r2SCAN run on tungsten (W) [Im-3m], Pt substituting for W at the (112) coherent twin boundary (remark: not checked against measurements) finished: E_seg at the site nearest the fault plane, negative for binding = -0.673 eV, E_seg at the most stable site near the fault, negative for binding = -0.866 eV